Calculated properties

| compound | symmetry | case | functional | remark | ΔE$_f$ [eV] |
|---|---|---|---|---|---|
| AlZn$_2$Y$_3$Mg$_3$ | P31m | point defect Al$_\text{Mg}$[0], relative to the pure elements, supercell of 27 atoms | rev-vdW-DF2 | doubtful: it includes the strain energy of another functional's geometry | -0.5 |